| Compound | Space group | System | Theory | Remark | Result |
|---|---|---|---|---|---|
| inward diffusion of N at the Si/Ti-terminated C54-TiSi2(131) surface | - | axes a < b < c, the most weakly bound atom of an adsorbed layer of 9.5 N atoms/nm² (7 per cell), with the others left on the surface, from its most stable site up to 2.15 Å deep to that 2.15 to 4.3 Å deep | rev-vdW-DF2 + harmonic transition-state theory | not checked against measurements; the layer reconstructs the surface, and other reconstructions may be lower | lg(k/s⁻¹) at 200 °C -7.5; lg(k/s⁻¹) at 300 °C -3.9; lg(k/s⁻¹) at 400 °C -1.4 |
| the gas-phase dissociative ionization e⁻ + TiCl4(thf) → TiCl3(thf)⁺ + Cl + 2 e⁻ | - | thf: tetrahydrofuran | PBE0-D3(BJ)//ωB97X-D3(BJ) | not checked against measurements | minimum energy thermochemically required for the reaction at 0 K 10.03 eV |
| Rh | Fm-3m | (111) cleavage through a layer of substitutional In on Rh sites, Γ_In = 4.0 nm⁻² (1 per 4 primitive 2D cells), cell charge q = 0, cleavage between atomic planes spaced by 2.19 Å, pre-cleavage state with In in the host | r2SCAN | r2SCAN probably overstates the clean faces' magnetism | Bader charge on In 0.87 e; minimum In-Rh distance 2.687 Å; elongation along the sheet normal 0.14 Å |
| SiH2I2 adsorbed on Si-terminated CoSi2(111) precovered with 2.7 Me-amd per nm² | - | 1.49 nm² cell, Me-amd: N,N'-dimethylacetamidinate | rev-vdW-DF2 | this method missed its lab check on clean surfaces; the layer has a lower arrangement that the search missed; the clean surface's cell may differ in width | adsorption energy difference from the bare surface (positive if weaker) -0.18 eV |
| Mo(C6H6)2 adsorbed on Si-terminated hexagonal MoSi2(10-11) | - | - | detailed balance with unit sticking on r2SCAN+rVV10//rev-vdW-DF2 | the same calculation in rev-vdW-DF2 missed its lab check on binding energies | base-10 logarithm of the desorption rate constant in s⁻¹ at 200 °C 2.8 |
| ZrN | Fm-3m | freestanding nanowire (growth direction [100], diameter 1.03 nm), wire stoichiometry Zr16N16, 32 atoms in the 1D unit cell | r2SCAN | this method missed its lab check on elements' work functions | electron work function 2.17 eV |
| wurtzite ZnO | P63mc | substitutional Si on the Zn site neighboring substitutional Ag on the Zn site, most stable configuration of each charge state | HSE06 | not checked against measurements | formation energy relative to the unstrained crystal at -1.5% hydrostatic volume strain, charge +2, Fermi energy at the valence band edge 93 meV; formation energy relative to the unstrained crystal at +1.5% hydrostatic volume strain, charge +2, Fermi energy at the valence band edge -96 meV; E_form(ε_biax = -2%) − E_form(ε_biax = 0), (001) plane, q = +2, EF = EV 318 meV; E_form(ε_biax = +2%) − E_form(ε_biax = 0), (001) plane, q = +2, EF = EV -347 meV; formation energy at -1% strain under [100] uniaxial stress relative to the unstrained crystal, charge state +2, energetically most favourable orientation, Fermi level at the valence band maximum 58 meV; formation energy at +1% strain under [100] uniaxial stress relative to the unstrained crystal, charge state +2, energetically most favourable orientation, Fermi level at the valence band maximum -34 meV |
| H atom adsorbed on Ir(211) at a H precoverage of 9.1 nm⁻² | - | slab cell with a surface area of 1.09 nm² | r2SCAN+rVV10//rev-vdW-DF2 | the same calculation in rev-vdW-DF2 missed its lab check on clean surfaces | formation energy E_f with respect to gaseous H2 -0.59 eV; adsorption energy difference from the bare surface (positive if weaker) 0.33 eV |
| sphalerite (ZnS) | - | substitutional Ag on the Zn site, most stable configuration of each charge state | r2SCAN | one charge would lose its carrier to a band; not checked against measurements | E(+1/0) - E_VBM -0.07 eV; pressure coefficient of ε(+1/0) − EV -6 meV/GPa; pressure coefficient of EC − ε(+1/0) 64 meV/GPa |
| hydroxylated m-HfO2(-111) with 2.3 terminal and 2.3 bridging OH groups per nm² | - | band of the bend of OH bonded to two Hf (the 3rd highest in wavenumber of 3 such; one mode per cell) at the reacting site after the step O-H* + Si2Cl6 → O-Si(SiCl3)Cl2* + HCl (SiCl3 = trichlorosilyl), 1.3 nm² per periodic cell | rev-vdW-DF2 | not checked against measurements; the product may have lower forms; less sure, as it couples to atoms that were held | surface-normal component of the infrared intensity per cell 2.5 km/mol |
| amorphous oxide with a metal composition of In:Ga:Zn = 3:2:1 | - | Ga atom (with a share of the trapped electrons; neighbours O at 1.88, 1.89 and 1.98 Å; nearest metal Ga at 2.60 Å; 1.68 Å from the defect) at an O vacancy (charge 0; the missing O was bonded to 1 In and 2 Ga; nearest metals Ga at 1.5 Å, Ga at 1.7 Å, In at 2.7 Å, Ga at 3.3 Å and Zn at 3.6 Å) | r2SCAN | not checked against measurements; a learned potential made the glass; with the core hole its sign may differ | initial-state gallium 1s core-electron binding energy minus its mean value in the film without defects 0.16 eV; ΔEB(Ga 1s, initial state) with respect to the same site in the defect-free cell 0.11 eV |
| elementary step Al(CH3)3* + Ti(CH3)Cl3* → Al(CH3)3Cl* + Ti(CH3)Cl2* on Al-terminated Al3Ti(110) | - | - | r2SCAN+rVV10//rev-vdW-DF2 | this method puts whole depositions too far uphill; may include the slab's own magnetism | reaction energy E_rxn, non-interacting separate adsorbates 0.67 eV |